Simulation summary

a (110)-oriented Mg1 Ti1 Zr2 surface (P4/mmm) (6.4-Å-thick slab) was studied in HSE, where its calculated VBM–CBM gap equals 0.00 eV.
a (100)-oriented Co2 Ge1 P1 Sr1 surface (I4mm) (3.8-Å-thick slab) was studied in HSE, where its calculated VBM–CBM gap equals 0.00 eV.
Cl2 O6 P2 Te1 (P-3) was studied in HSE06+D3, where its calculated VBM–CBM gap equals 4.95 eV.
Within GGA-PBEsol, Fe4 Ni3 Pt3 V2 (I4/mmm) is found to have a calculated VBM–CBM gap of 0.00 eV.
Within HSE, Ni8 Pt1 (I4/mmm) is found to have a calculated VBM–CBM gap of 0.00 eV.
a (010)-oriented Ta4 W3 surface (Cm) (8.0-Å-thick slab) was studied in HSEsol, where its calculated VBM–CBM gap equals 0.00 eV.
a (110)-oriented Al4 Pd1 Y5 surface (P4/mmm) (7.5-Å-thick slab) was studied in HSE, where its calculated VBM–CBM gap equals 0.00 eV.
boron phosphide (BP) (P63/mmc) was studied in evGW0@r2SCAN, where its calculated VBM–CBM gap equals 1.19 eV. Measurements on BP (zinc blende, F-43m) find a band gap of 2.0 eV.
PdNi5 (P-3m1) was studied in PBEsol+DMFT, where its calculated VBM–CBM gap equals 0.00 eV.
a (100)-oriented Nb3 Ni5 Sb5 surface (C2) (4.6-Å-thick slab) was studied in HISS+SOC, where its calculated VBM–CBM gap equals 0.00 eV.
Within WC, Ag1 Sr8 (I4/mmm) is found to have a calculated VBM–CBM gap of 0.00 eV.
Cu1 Ge1 Ti1 (I4/mmm) was studied in HSE12, where its calculated VBM–CBM gap equals 0.00 eV.
Within GGA-PBEsol, Au2 La1 Li1 Zn2 (C2/m) is found to have a calculated VBM–CBM gap of 0.00 eV.
Within PBEsol+DMFT, the (110) surface of WMnFeAl (F-43m) (6.2 Å film) is found to have a calculated VBM–CBM gap of 0.00 eV.
Within r2SCAN+D3(BJ), a (100)-oriented Ba2 In1 Mg6 surface (C2/m) (5.3-Å-thick slab) is found to have a calculated VBM–CBM gap of 0.00 eV.
Within HSE, a (010)-oriented As1 Cd1 Ge1 P1 surface (Cc) (16.5-Å-thick slab) is found to have a calculated VBM–CBM gap of 1.35 eV.
a (100)-oriented Ga2 Ti1 Zr2 surface (P4/mbm) (7.0-Å-thick slab) was studied in GGA-PBEsol, where its calculated VBM–CBM gap equals 0.00 eV.
The (100) surface of HfAsP (P4/nmm) (3.6 Å film) was studied in HSE, where its calculated VBM–CBM gap equals 0.90 eV.
Within GGA-PBEsol, calcium metagermanate (CaGeO3) (R-3) is found to have a calculated VBM–CBM gap of 3.91 eV.
Within HSE, Ge1 Li2 S4 Zn1 (Fmm2) is found to have a calculated VBM–CBM gap of 3.43 eV. Measurements on Ge1 Li2 S4 Zn1 (α, orthorhombic) find a band gap of 4.07 eV.
FeTaO4 (C2/m) was studied in HSE, where its calculated VBM–CBM gap equals 3.05 eV.
Within HSE03, Au1 Ba2 P1 (Fm-3m) is found to have a calculated VBM–CBM gap of 0.92 eV.
Within WC, a (110)-oriented half-Heusler DyPtSb surface (4.6-Å-thick slab) is found to have a calculated VBM–CBM gap of 0.00 eV.
Within HSE, Ca1 Pb1 Se4 Sr2 (P2/m) is found to have a calculated VBM–CBM gap of 2.92 eV.